Calculated properties

formula & symmetry & system & method & softest optical mode frequency at q = 0 (negative if unstable) [cm-1] \\
\hline
Ti2ZrYP2 & I4mm & lattice fixed to that of ScZrTi2P2 & DFT (PBEsol) & 158.0 \\